DFT results

Ga_Si near the a-SiO2/a-InGaZnO4 interface, 0.3 Å into the amorphous SiO2 from interface 2, at a site bonded to 4 O, Fermi level at the VBM of amorphous InGaZnO4, against α-Ga and Si
functional: r2SCAN
remark: one site in one model; not checked against measurements
E_form(q = 0): 4.92 eV
E_form(q = -1): 5.01 eV

F at an interstitial site in a-Ga2O3, at a site where it rests at charge -1 as a fluoride ion, with F bonded to Ga at 1.86 Å, Ga at 1.99 Å, Fermi level at the conduction band minimum, against ½F2
functional: DD-PBE0
remark: a learned potential made the glass; not checked against measurements; one site in one model
E_form, charge state -1: -4.63 eV

interstitial H near the interface of Si3N4 on the polar faces of Al0.25Ga0.75N, 2.0 Å into the amorphous Si3N4 from interface 2, the N face, (000-1), of Al0.25Ga0.75N against Si3N4, bonded to 1 N at charge +1, bonded to 1 N at charge -1, Fermi level at the VBM of Al0.25Ga0.75N, against H2 molecules
functional: HSE06
remark: one site in one model; includes a wider rearrangement of the stack; the defect moves or rebonds away from this site; the H stays a proton, with its electrons on the stack's own atoms; not converged with the cell's size; not checked against measurements
E_form(q = -1): 1.37 eV

atomic H adsorbed on Si-terminated NbSi2(10-12) precovered with 11.7 Si per nm², 1.53 nm² cell
functional: optB88-vdW//rev-vdW-DF2
remark: the same calculation in rev-vdW-DF2 missed its lab check on clean surfaces; the layer has a lower arrangement that the search missed
E_f [reference species: H2(g)]: -0.54 eV
E_ads − E_ads(clean surface), positive if weaker: -0.11 eV